DFT results

Calculations on Sn replacing In near the interface of an amorphous HfO₂ layer on amorphous In₃GaZn₂O₈ (within non-crystalline In₃GaZn₂O₈, 6.6 Å from interface no. 1) with HISS (remark: one site in one model; shallow levels aren't counted) yield an only stable charge state within the gap of amorphous In₃GaZn₂O₈ of 1 e. Calculations on O-vacancy defect near the interface of an amorphous Al₂O₃ film on amorphous In₃GaZn₂O₈ (distance to interface 1 = 1.1 Å, in a-In₃GaZn₂O₈, nearest neighbors 1 × Ga, 1 × In, 1 × Zn) with HSE06 (remark: one site in one model; shallow levels aren't counted; a lower structure may be missing) yield an only stable charge state within the gap of amorphous In₃GaZn₂O₈ of 2 e.